Simulation summary

* monoclinic MgSi₈N₁₀ in C2/m: r²SCAN magnetic moment per atom 0.0 μB per atom
* orthorhombic ordered Sn₀.₅Ge₀.₅O₂ in Cmmm, temperature: 300, grain: 20: Boltzmann equation in the hybrid HSE06 HSE06-BTE ⟨κl⟩ at 300 K 33.38 W/mK, lowest directional lattice thermal conductivity at 300 K from the Boltzmann transport equation with HSE06 25.83 W/mK, κL,max/κL,min at 300 K (HSE06, BTE) 1.55, mean frequency-normalised phonon linewidth at 300 K from HSE06 Boltzmann transport 1.06 %, coherence fraction κC/κL at 300 K (HSE06, BTE) 0.85 %, κl,avg (HSE06, T = 300 K, grain size 20 nm) 10.5 W/mK
* triclinic LiZnTiWO₆ in P1̄: r2SCAN+rVV10 cell volume per atom 10 Å3/atom
* orthorhombic TlAuGeTe₃ in Cmcm, (110) surface: r²SCAN γ_surf 0.2 J/m²
* NdTiNbO6 in P3: the free ion's multiplets effective paramagnetic moment μ_eff of the isolated f-electron ion at 300 K 3.7 Bohr magnetons
* ScAsS3 in Pnma, temperature: 300: r2SCAN+rVV10 lattice contribution to the c-axis thermal conductivity at 300 K from Boltzmann transport theory at the r2SCAN level 1.97 W/mK
* rhombohedral Tb₄Mn₃GeO₁₄ in R3̄m, temperature: 300: r2SCAN+rVV10 (remark: without scattering by spins) directionally averaged lattice thermal conductivity κl at 300 K for a monoisotopic composition (Peierls–Boltzmann equation, r2SCAN) 4.90 W/mK
* hexagonal ordered Hf₀.₅Ti₀.₅N in P6₃/mmc: r²SCAN shear modulus 188 GPa, Young modulus 456 GPa
* rhombohedral ordered Cd₀.₅Zn₀.₅Te₀.₅Se₀.₅ in R3m: HSE06+D3 magnetic moment per atom 0.0 μB per atom
* rhombohedral ordered MgSe₀.₇₅S₀.₂₅ in R3m: r2SCAN+rVV10 κL along a at 300 K (BTE, r2SCAN) 18.15 W/mK, lattice thermal conductivity along the b axis at 300 K (BTE, r2SCAN) 18.15 W/mK, lattice contribution to the c-axis thermal conductivity at 300 K from Boltzmann transport theory at the r2SCAN level 12.17 W/mK, phonon mean free path at which the normalized cumulative κL reaches 0.5 (BTE with r2SCAN, T = 300 K) 72.2 nm, directionally averaged lattice thermal conductivity κl at 300 K for a monoisotopic composition (Peierls–Boltzmann equation, r2SCAN) 17.27 W/mK, proportion of heat-carrying phonon scattering due to four-phonon interactions in an r2SCAN BTE calculation at 300 K 14.3 %
* Ba4PdAs2 in Cc, (111) surface: r2SCAN+rVV10 γ_surf 0.7 J/m²
* trigonal Zn₂SiS₂ in P3m1: r²SCAN cell volume per atom 20 Å3/atom
* orthorhombic CsKHgGe in Pbcm: r2SCAN+rVV10 cell volume per atom 36 Å3/atom
* cubic Y₃GaN in Pm3̄m, (310) surface: r²SCAN γ_surf 1.4 J/m²
* orthorhombic CoGe in Pnma: r²SCAN bulk modulus B 149 GPa
* monoclinic TlPbCuSiO₄ in Pc: r2SCAN+U enthalpy of formation -1.8 eV atom⁻¹